First-principles data

r²SCAN+rVV10 predicts that a Cl atom (in Cl2Si; bonded to Si; accepting an H bond from O; Cl-Si 2.19 Å) of the adsorbed product of the step O-H* + O-SiCl3* → (O)2SiCl2* + HCl (earlier: SiCl4 binds at O-H and loses Cl as HCl) on surface-hydroxylated (0001) α-Al2O3 (areal density of bridging OH = 15.3 nm⁻²) (coverage 0.73 × 10¹⁴ cm⁻²) (remark: the product may have lower forms) has a H···acceptor distance of the hydrogen bond accepted from O of 2.55 Å and a height relative to the topmost heavy atom of the surface before adsorption of 2.5 Å.